We ran DD-r2SCANH on monoclinic Al1 Bi1 O3 in C2/m ((001) in-plane biaxial strain of +1%) and found that its computed electronic band gap is 4.48 eV.